DFT results

Experimentally, CrS (α) has a formation enthalpy of -155.65 kJ/mol (298 K). With hybrid DFT (HSE06), we obtain for CrS (space group P63/mmc) (remark: not the ground state) an energy of formation of -0.85 eV per atom.